NbP in P6_3/mmc (wurtzite-type initial configuration) was studied in revPBE (remark: doubtful: it includes the strain energy of another functional's geometry), where its ΔE relative to I41md equals 426.5 meV/atom.
TaAs in Fm-3m was studied in MACE-MPA-0 (machine-learned potential), where its ΔE relative to I41md equals 531.9 meV/atom.